Simulation summary

When Ca₈Fe₅Al₃O₂₀ [Pm] is calculated with r2SCAN+U, the shear modulus is 71 GPa and the Young's modulus is 181 GPa.
We ran r2SCAN on Ag₃In₂ [P3̄m1] and found that its shear modulus is 22 GPa and its Young's modulus is 59 GPa.
We ran r2SCAN+rVV10 on V₂Se₃ [C2/m] and found that its shear modulus is 25 GPa and its Young's modulus is 62 GPa.
When CaCu₆O₈ [Fm3̄m] is calculated with r2SCAN+U, the shear modulus is 45 GPa and the Young's modulus is 121 GPa.
When Co3Ir [Pm-3m] is calculated with r2SCAN, the shear modulus is 107 GPa and the Young's modulus is 278 GPa.
We ran r2SCAN on Mo₆FeNi₃N₂ [P2₁] and found that its shear modulus is 128 GPa and its Young's modulus is 334 GPa.
We ran r2SCAN on BeGeN2 [I-42d] and found that its shear modulus is 155 GPa and its Young's modulus is 373 GPa.
When Ni₅VO₄(BO₃)₂ [Pmc2₁] is calculated with r2SCAN+U, the shear modulus is 81 GPa and the Young's modulus is 212 GPa.
When MnFe₃Nb₈O₂₄ [P2] is calculated with r2SCAN+U, the shear modulus is 63 GPa and the Young's modulus is 167 GPa.
When Na₂PdS₂ [Cmc2₁] is calculated with r2SCAN+rVV10, the shear modulus is 19 GPa and the Young's modulus is 50 GPa.
When PtCu₇ [Fm3̄m] is calculated with r2SCAN, the shear modulus is 67 GPa and the Young's modulus is 178 GPa.
When roquesite (copper indium disulfide) is calculated with r2SCAN+rVV10, the shear modulus is 26 GPa and the Young's modulus is 71 GPa.
When Li₃AuO₃ [P4₂/mnm] is calculated with r2SCAN, the shear modulus is 35 GPa and the Young's modulus is 93 GPa.
When Ti2Mo4Si5 [Ibam] is calculated with r2SCAN, the shear modulus is 113 GPa and the Young's modulus is 288 GPa.
When LaAg₂Sb₂ [Cmcm] is calculated with r2SCAN+rVV10, the shear modulus is 31 GPa and the Young's modulus is 80 GPa.
We ran r2SCAN on CoNiSi₄ [R3̄m] and found that its shear modulus is 88 GPa and its Young's modulus is 228 GPa.
We ran r2SCAN on ordered Mg₀.₁₂₅Zn₀.₈₇₅Se [F4̄3m] and found that its shear modulus is 28 GPa and its Young's modulus is 72 GPa.
We ran r2SCAN+rVV10 on Sn₅SbTe₄ [I4/mmm] and found that its shear modulus is 26 GPa and its Young's modulus is 66 GPa.
We ran r2SCAN on LiHfSe₂ [P3̄m1] and found that its shear modulus is 40 GPa and its Young's modulus is 97 GPa.
When In₂GaP₃ [I4̄m2] is calculated with r2SCAN, the shear modulus is 40 GPa and the Young's modulus is 101 GPa.
When Pt₇Ga [Fm3̄m] is calculated with r2SCAN, the shear modulus is 58 GPa and the Young's modulus is 163 GPa.
We ran r2SCAN on Cu₂BeSiTe₄ [I4̄2m] and found that its shear modulus is 32 GPa and its Young's modulus is 80 GPa.
We ran r2SCAN+rVV10 on Sc₃InO [Pm3̄m] and found that its shear modulus is 70 GPa and its Young's modulus is 174 GPa.
We ran r2SCAN on Ti₂MoAu [P4/mmm] and found that its shear modulus is 46 GPa and its Young's modulus is 127 GPa.